{"compound": "copper", "space_group": "Fm-3m", "system": "W_Cu-H_i pair, supercell of 108 sites, pair distance 3.23 Å, 3 shared host neighbours, H with 6 neighbouring Cu", "method": "PBEsol on rescaled r2SCAN geometries", "remark": "not checked against measurements", "binding energy (positive if they attract) [eV]": -0.137}
{"compound": "one Ti atom on free-standing graphene with a six-atom hole (one ring)", "method": "HSE06+rVV10 on r2SCAN+rVV10 geometries", "remark": "the same calculation in r2SCAN+rVV10 missed its lab check", "binding energy (at its deepest site, against the free atom, positive if bound) [eV]": 8.17, "energy relative to an adatom on the pristine sheet (at its deepest site) [eV]": -6.83}
{"compound": "one Fe atom on free-standing monolayer 1T-PtS2 with two S vacancies, one in each face and as close as they can be", "method": "rev-vdW-DF2 on r2SCAN+rVV10 geometries", "remark": "the same calculation in r2SCAN+rVV10 missed its lab check; the empty opening is metastable; a lower state that displaces an atom of the sheet isn't counted", "binding energy (at its deepest site, against the free atom, positive if bound) [eV]": 4.20, "energy relative to an adatom on the pristine sheet (at its deepest site) [eV]": -1.90}
{"compound": "Al", "space_group": "Fm-3m", "system": "Ti-P pair (Ti on Al's site and P on Al's site), 108-site supercell, 2.57 Å apart, on lattice sites 2.82 Å apart, sharing 4 host neighbours", "method": "PBEsol on rescaled r2SCAN geometries", "remark": "the same calculation in r2SCAN missed its lab check on indium's pairs in Cu and Ag; takes r2SCAN's k-mesh correction, which is too large for this functional", "binding energy (positive if they attract) [eV]": 0.163}